When gaseous [ZnCl2]2 (name: zinc dichloride dimer) is calculated with G0W0@ωB97X-D3(BJ)//ωB97X-D3(BJ) (remark: not checked against measurements), the vertical ionization energy from occupied level 2 (counted from the HOMO, degenerate levels as one) is 11.7 eV, the vertical ionization energy from occupied level 3 (counted from the HOMO, degenerate levels as one) is 12.4 eV, the vertical ionization energy from occupied level 4 (counted from the HOMO, degenerate levels as one) is 12.8 eV, the vertical ionization energy from occupied level 5 (counted from the HOMO, degenerate levels as one) is 13.0 eV, the vertical ionization energy from occupied level 6 (counted from the HOMO, degenerate levels as one) is 13.4 eV and the vertical ionization energy from occupied level 7 (counted from the HOMO, degenerate levels as one) is 13.8 eV.